Computed values

| Crystal | Symmetry | System | Functional | Remark | Result |
|---|---|---|---|---|---|
| Au3Cs4 | R-3m | (0001) surface plane | r2SCAN+rVV10 | - | specific surface energy 0.12 J/m2 |
| GaSb5 | R3m | non-spin-polarized | r2SCAN+rVV10 | - | average volume per atom 30.6 Å3/atom |
| C4LiNa3O8 | P-1 | - | derived from HSE06, and from the study of self-trapping (r2SCAN+rVV10, with the carrier's self-interaction removed), with any spin-orbit correction | - | computed E_g (incl. any SOC shift) − STH level depth 1.55 eV |
| CoSn-type PbRh | - | (20-21) surface plane | r2SCAN+rVV10 | - | specific surface energy 1.25 J/m2 |
| LaYI3Br3 | R3 | - | an estimate of Ce³⁺'s light (r2SCAN+U ΔSCF and a learned potential's force constants, scaled to measurement) | - | estimated Ce³⁺ 5d→4f emission energy 3.21 eV |
| Ba5F21Mo4O9Ta | P1 | - | HSE | - | bandgap calculated with spin–orbit coupling (SOC) 4.99 eV |
| AlBaHfLaO6 | R3 | Ag_i center | r2SCAN, against HSE06's band edges | - | donor level below the CBM 1.64 eV; acceptor level above the VBM 4.22 eV; deepest defect level measured from the nearest band edge 1.64 eV |
| CuTe10Ti5 | Cm | - | r²SCAN | the magnetic order is undecided | largest atom-resolved magnetic moment 0.29 μ_B; net magnetization 0.03 T; absolute DOS spin polarization at E_F 55 %; energy of the lowest non-ferromagnetic order relative to the ferromagnetic state -1.3 meV per magnetic atom |
| indium nitride | P42/mnm | - | r²SCAN | - | net spin moment 0.00 Bohr magnetons per atom |
| F5YZn | C2/c | - | PBE0 | - | net spin moment 0.00 Bohr magnetons per atom |
| Tb2CdTe4 | Fd-3m | - | r2SCAN+rVV10 | 4f levels left out | computed energy band gap 0.26 eV |
| CoFe6Mn | R-3m | (11-23) surface plane | r²SCAN | - | specific surface energy 2.53 J/m2 |